infinite-layer NdNiO₂; r2SCAN+U; interband ε2 (0.5 eV) 8.3; interband ε2 (0.75 eV) 5.8; interband ε2 (1 eV) 4.4; interband ε2 (1.25 eV) 3.3; interband ε2 (1.5 eV) 2.4; interband ε2 (2 eV) 1.8